* AgCu3Zn4 [P4/mmm], Au substituting for Cu (site 3 of 3), 1 in 12: vdW-DF3-opt2 density of states within about 0.4 eV of the Fermi energy 0.253 states/eV per atom
* NbFrF₆(112̄0) surface [R3̄], 12.2-Å-thick slab: PBEsol surface formation energy 0.1 J/m2
* Y2Ni2Ga [Immm], (100) surface, 4.1 Å film: HSE12s density of states within about 0.2 eV of the Fermi energy 0.877 states/eV per atom
* ordered In₀.₆Ga₀.₄Sb(100) surface [I4̄m2], 4.5-Å-thick slab: HSE06 ionisation energy 5.1 eV
* ordered CdS₀.₁₂₅Te₀.₈₇₅ [Amm2], neutral missing Cd atom (v(Cd)) (site 1 of 4), relative to the pure elements, supercell of 32 atoms: PET-OMAD-S (machine-learned potential) ΔE_f 2.3 eV
* AuPt₃NiSc [R3m]: HSE06 (remark: doubtful: the cell and its end members may not have kept one structure) mixing energy relative to ScNi₄Au and ScPt₄Au in the F4̄3m structure -65.73 meV/atom
* MoHf₂O₆ [P1̄], substitutional Fe on the Mo site (Fe(Mo)), 1 in every 4 substituted: HISS (remark: doubtful) calculated maximum gap around the Fermi energy 2.434 eV, calculated energy separation between the highest filled and lowest empty states 2.434 eV, net spin magnetization integrated over the cell 8 μB, largest single-site spin moment (m_max) 3.593 μB
* B5N2PAs2 [Cm], neutral B vacancy (site 4 of 5), 30-atom cell: GFN1-xTB (tight binding) calculated maximum gap around the Fermi energy 0.729 eV, calculated energy separation between the highest filled and lowest empty states 0.000 eV